DFT results

NiAg5In4 [C2/m]
functional: r2SCAN
calculated Eg: 0.00 eV

monoclinic Cu2SiSe3 [Cc], +4.5% biaxial strain in (100), no Poisson relaxation
functional: PBEsol+D3(BJ)
remark: doubtful: the gap is so narrow that the bands may be crossed or inverted
calculated Eg: 0.08 eV